Within r²SCAN, an O vacancy with added NH near the interface of amorphous Al2O3 on amorphous InGaZn4O7 (0.2 Å into the amorphous Al2O3 from interface 1) (remark: one site in one model; one charge is only metastable; the glass itself may hold the carrier; the passivant doesn't stay bonded at the defect; the same calculation in HSE06 missed its lab check) is found to have a transition level above valence band of amorphous InGaZn4O7 (-1/-2) of 1.44 eV.

Within ωB97M(2)//PBE0-D3(BJ), the gas-phase reaction Al(CH3CH(CH2)CH3)2(MeCp) → Al(CH3CH(CH2)CH3)(CH3CHCH2)(MeCp) + CH3 (remark: not checked against measurements) is found to have a reaction enthalpy at 298 K of 343.8 kJ/mol.

Within LAK with a full core hole on r2SCAN geometries, an O atom (neighbours Zn at 1.99 Å (which has 3 O), Zn at 2.02 Å (4 O), In at 2.13 Å (6 O), In at 2.30 Å (6 O)) in amorphous In-Zn oxide (In:Zn = 1:3) (defect-free, quenched sample 4, 1 eV broadening, energy scale calibrated to ZnO's measured peak) (remark: not checked against measurements; a learned potential made the glass) is found to have a peak cross-section of the O K-edge absorption (1st of 2 peaks) of 1.15 Mb and a peak cross-section of the O K-edge absorption (2nd of 2 peaks) of 0.74 Mb.

The reaction Mo(CO)6 → Mo(CO)5* + CO* at a full inhibitor layer of benzotriazole (bound by benzotriazole → C6H5N3*; 2.0 per nm²) on bare W(110) (1.48 nm² cell) was studied in optB88-vdW//r2SCAN+rVV10 (remark: not checked against measurements), where its reaction energy (from the separated reactants to the adsorbed products) equals -1.75 eV.